Calculated properties

Cd6Cu (R-3); HSE12s; mean atomic volume 20.8 A^3/atom
KAgC2N2 (R-3m); DFT (PBEsol); extinction coefficient at 193 nm 0.487
B2 ScRh (Pm-3m); r2SCAN meta-GGA; reflectance at 589 nm 54.35 %; extinction coefficient at 589 nm 2.733; index of refraction at 193 nm 1.106
MnSTe (F-43m); r2SCAN meta-GGA; GH 35.57 GPa; VRH Young's modulus 90.69 GPa; elastic stiffness constant C11 103.3 GPa; elastic stiffness constant C12 49.03 GPa; elastic stiffness constant C44 42.64 GPa; νH 0.275
Sc2Sb (P4/nmm); OFR2; formation energy per atom -0.85 eV atom⁻¹
SrWF6 (P312); DFT (PBEsol); mean atomic volume 17.1 A^3/atom
C14H14N4O6 (P-1); HSE06+D3(BJ); computed bandgap 3.49 eV
Pb2KCuS2F2 (P-4m2); DFT (PBEsol); computed direct band gap 1.521 eV
FeCo2Cd (P4/mmm); DFT (PBEsol); computed bandgap 0.00 eV
HfTaNb2Ni4Si8 (I4mm), spins alternating (110) planes; HSE06 hybrid DFT; total magnetic moment per atom 0.00 μB per atom
YTa7O19 (yttrium heptatantalate) (P-6c2), +1.5% biaxial strain in the (0001) plane; DFT (PBEsol); computed direct band gap 3.257 eV
CrB2 (chromium diboride) (R-3m); rMS-RPBEl; computed bandgap 0.00 eV; vs experiment: CrB2 (P6/mmm): band gap = 0 eV (a metal, no gap)
Pb5CdSeTe5 (P3m1), -0.8% biaxial strain in the (0001) plane; HSE06 hybrid DFT; strain along the (0001) plane normal 0.780 %
Hf2IrPtCu2Al2 (Fmm2); PET-MAD-S 1.6 (machine-learned potential); mean atomic volume 15.6 A^3/atom
HfGeO4 (hafnium germanate) (Cmmm), -3.6% biaxial strain in the (100) plane; HSE06+BSE; reflectance at 589 nm 12.37 %; index of refraction at 589 nm 2.085
CuAgAsO3 (Pc); r2SCAN meta-GGA (remark: without LO-TO splitting); maximum zone-center phonon frequency (no LO-TO splitting) 736 cm^-1
SnGePb4 (P3m1); PET-OMAD-S (machine-learned potential); formation energy per atom 0.26 eV atom⁻¹
ordered In0.8Al0.2P (I-4m2); GFN1-xTB (tight binding); lowest optical phonon frequency at Γ (imaginary shown as negative) 47.59 cm^-1
V5Ru (P4/mmm); SevenNet-0 (machine-learned potential) (remark: without LO-TO splitting); maximum zone-center phonon frequency (no LO-TO splitting) 267 cm^-1
Ca2Ni6Cu3Ag (Imm2), -1.5% uniaxial strain along [001]; r2SCAN meta-GGA; computed bandgap 0.00 eV
CO2 (carbon dioxide) (Pa-3); HSE06+D3 (remark: doubtful); reciprocal of the direction-averaged inverse hole effective mass 5.114 m0
AlB2-type tungsten diboride; DFT (PBEsol); elastic stiffness constant C13 270.8 GPa; elastic stiffness constant C33 419.1 GPa; elastic stiffness constant C44 151.0 GPa; νH 0.294; speed of sound (longitudinal, polycrystalline) 6.521 km/s; transverse elastic wave velocity in the polycrystal 3.523 km/s
Co2PtNi3 (P3m1), -2.4% biaxial strain in the (0001) plane; r2SCAN meta-GGA; total magnetic moment per atom 1.02 μB per atom
Ir2PtGa3 (P4/mmm); MS-PBEl (remark: doubtful: the cell isn't fully relaxed); formation energy per atom -0.42 eV atom⁻¹